HSE gives a neutral Ru vacancy in Hf2RuGe2 [P4/mbm] (30-atom cell) an electronic DOS in a window of about ±0.4 eV centered on the Fermi energy of 0.238 states/eV per atom. SevenNet-l3i5 (machine-learned potential) predicts that Zn$_2$Pt$_3$ [R$\bar{3}$m] has a bulk elastic modulus of 171 GPa. HSE gives a slab model of the (110) surface of NbTiO$_4$ (~7 Å thick ({100} of the parent tetragonal lattice), outermost O replaced by Se) a calculated band gap E$_g$ of 0.0 eV. vdW-DF gives CoFeBaP$_2$ [I$\bar{4}$m2] an electronic DOS in a window of about ±0.4 eV centered on the Fermi energy of 0.575 states/eV per atom. r²SCAN+SOC predicts that LiZrSe2 [P-3m1] has an electronic DOS in a window of about ±0.2 eV centered on the Fermi energy of 0.408 states/eV per atom and a mean Fermi speed of 5.133 10⁵ m/s. r²SCAN predicts that MoTi$_2$Ge$_2$Si$_4$(001) surface [C222] (13.1 Å thick) has an electronic DOS in a window of about ±0.2 eV centered on the Fermi energy of 0.631 states/eV per atom. HSE gives Ti substituting for Zr in Hf6Zr2Mn [P-62m] (1 in 6) (remark: doubtful: it includes the strain energy of another functional's geometry) a substitution energy of -0.1 eV. TPSS predicts that PdPtSe$_2$S$_2$ [C2/m] (remark: doubtful: it includes the strain energy of another functional's geometry) has a formation energy of -0.2 eV per atom. r²SCAN predicts that Cd$_5$Se$_2$Te$_3$(100) surface [Imm2] (9.0 Å thick) has an electron affinity (EA) of 3.9 eV. PET-OMat-S (machine-learned potential) gives a neutral missing Fe atom in Al$_8$Fe$_4$Eu [I4/mmm] (pure-element reservoirs, 26-atom supercell) a formation energy E$_f$ of 1.8 eV. PBEsol+D3(BJ)+SOC gives a 2D sheet of Te$_2$Se [P6$_3$mc] (2-layer) (remark: doubtful) an IP of 5.7 eV. r²SCAN predicts that In$_4$SbSe$_3$ [I4/mmm] has an atomic volume of 26 Å³ per atom. r²SCAN+D3(BJ) gives a neutral missing Se atom in 2H-NbSe$_2$ (cell size N$_{atoms}$ = 24) an electronic DOS in a window of about ±0.4 eV centered on the Fermi energy of 0.507 states/eV per atom. GGA-PBEsol gives the (100) surface of Y2ScIn2 [P4/mbm] (7.8 Å film) an E$_{vac}$ − E$_F$ of 3.4 eV. r²SCAN gives a neutral missing Si atom (site 7 of 8) in GeSi$_4$C$_2$ [Cm] (cell size N$_{atoms}$ = 42) an average nearest-neighbor outward relaxation at the defect site of 0.472 Å and a max. displacement of host atoms of 1.520 Å. rVV10 gives a 2D sheet of FeYF$_6$ [C2/m] (layer count 1) a cleavage energy E$_{cl}$ of 0.4 J m⁻². r²SCAN predicts that a F atom occupying an O lattice site in LiH$_2$OCl [Pmma] (1 out of 8) has a lattice parameter a of 5.998 Å, a b-axis lattice constant of 3.871 Å and a unit cell dimension c of 5.131 Å. r²SCAN gives a slab model of the (100) surface of Mg$_3$Si$_2$ (~8 Å thick, outermost Mg replaced by In) an electronic DOS in a window of about ±0.2 eV centered on the Fermi energy of 0.275 states/eV per atom. r²SCAN+SOC gives a Mo atom occupying a Pt lattice site in A15 PtTi$_3$ (1 out of 8) a substitution energy of 3.2 eV. PBEsol+DMFT gives Ni$_6$Sc$_2$Si [P$\bar{3}$m1] a calculated band gap E$_g$ of 0.0 eV. HSE gives NiNb$_2$(100) surface [I4/mcm] (6.2 Å thick) an electronic DOS in a window of about ±0.2 eV centered on the Fermi energy of 0.862 states/eV per atom. SevenNet-0 (machine-learned potential) gives PbAgCs$_2$Br$_3$Cl$_3$ [Fmm2] a formation energy of -1.3 eV per atom. vdW-DF-cx gives Al$_3$Ni$_2$Sc [P6$_3$/mmc] an electronic DOS in a window of about ±0.4 eV centered on the Fermi energy of 0.423 states/eV per atom. HSE predicts that a neutral Si-on-Ge antisite defect (site 1 of 3) in Ge$_5$Si$_3$ [P$\bar{4}$m2] (32-site supercell, μ_Ge at the Ge-rich limit) (remark: doubtful: it includes the strain energy of another functional's geometry) has a formation energy E$_f$ of 0.0 eV. vdW-DF-C09 predicts that CaIrO4 [C2/c] has a calculated band gap E$_g$ of 0.0 eV. GGA-PBEsol gives lacunar spinel GaTi$_4$S$_8$(001) surface (4.9 Å thick) a surface energy γ of 0.4 J m⁻². r²SCAN gives In$_3$Pd$_6$Ag$_3$AuNi$_2$ [Cm] a mean Au–neighbor distance (12 nearest neighbors) of 2.830 Å and a mean Ni–neighbor distance (12 nearest neighbors) of 2.791 Å. PET-OMAD-S (machine-learned potential) gives Hf6HgPb2 [P-62m] (remark: doubtful: it relaxed to a cell whose proportions differ from the given one's by over 8%) a bulk elastic modulus of 111 GPa. r²SCAN+rVV10 gives Sn$_4$Co(100) surface [P4/nbm] (12.4 Å thick) (remark: doubtful) an electronic DOS in a window of about ±0.2 eV centered on the Fermi energy of 0.474 states/eV per atom. BEEF-vdW gives CuMgCa [P4/nmm] an elastic constant C$_{33}$ of 55.80 GPa, an elastic constant C$_{44}$ of 23.86 GPa and a Voigt-Reuss-Hill Poisson ratio ν$_{VRH}$ of 0.269. PBEsol+SOC gives a neutral In vacancy (site 3 of 7) in In7AlN8 [P3m1] (48-atom cell) a net μ$_{spin}$ per cell of 3.001 Bohr magnetons, a maximum site-projected spin moment of 0.528 Bohr magnetons and a magnitude of the largest atomic orbital magnetic moment of 0.002 Bohr magnetons. HSE gives Co$_2$Fe$_6$N(101) surface [I4/mmm] (16.5 Å thick) an electronic DOS in a window of about ±0.2 eV centered on the Fermi energy of 0.157 states/eV per atom, a spin polarisation of the electronic states near the Fermi level of 22.67 % and a maximum site-projected spin moment of 3.211 Bohr magnetons.